Calculated properties

Calculations on PdAu2Zn (P4/mmm) with DFT (r2SCAN) (remark: metallic, and in good metals electrons carry most of the heat) yield a K/μ of 3.07, a longitudinal elastic wave velocity (vl) of 3.90 km s⁻¹, a sound velocity vT (shear mode) of 1.86 km s⁻¹, a vm of 2.09 km s⁻¹, a characteristic Debye temperature Θ of 248 K and a theoretical minimum κL of 0.67 W/m-K.

Calculations on La3Cu4Al4 (I-43m) with DFT (r2SCAN) (remark: metallic, and in good metals electrons carry most of the heat) yield a K/μ of 2.52, a longitudinal elastic wave velocity (vl) of 4.53 km s⁻¹, a sound velocity vT (shear mode) of 2.31 km s⁻¹, a vm of 2.59 km s⁻¹, a characteristic Debye temperature Θ of 280 K and a theoretical minimum κL of 0.67 W/m-K.